Compound	Case	Functional	Remark	Activation barrier [eV]	Reaction energy (to the adsorbed products) [eV]	Reaction energy (to the separated products) [eV]	Desorption energy of the gaseous product [eV]
amorphous HfO₂ with 6.7 OH/nm²	reaction C6H5FN* + H* → FC6H4NH2 at a full inhibitor layer of FC6H4NH2 (bound by FC6H4NH2 + OH* → C6H5NF* + H2O; 3.3 per nm²), 1.19 nm² periodic slab model	ωB97M-V//r2SCAN+rVV10	r2SCAN+rVV10 missed its lab check on layers' densities and losses; one patch of a glass that a learned potential made	1.29	0.72	1.78	1.07